According to DFT-r2SCAN, Si on the Co site at the coincidence interface between B20 CoSi(001) and Ti-terminated TiN(111) (substituting on the most compressed Co site, one antisite atom per 1.15 nm², matched at 6:15 surface cells, rotated by 0°, TiN strained by 1.5% and -2.4%) (remark: not checked against measurements; an idealized interface, with no sites tried inside the TiN; r2SCAN probably overstates its magnetism; the host has moments that may be an artifact; the interface was relaxed in a higher electronic state) has a solute binding energy relative to a substitutional site in bulk CoSi, negative if bound of -0.19 eV.